Calculated properties

Within the learned potential PET-MAD (on structures that it relaxed and DFT didn't), CuTaTc₂S₄ (P1̄, #2) (ion: Cu, by: vacancy) is found to have a Cu vacancy migration barrier from a machine-learned potential of 0.33 eV and a Cu vacancy migration barrier for 3D diffusion (machine-learning potential) of 0.46 eV.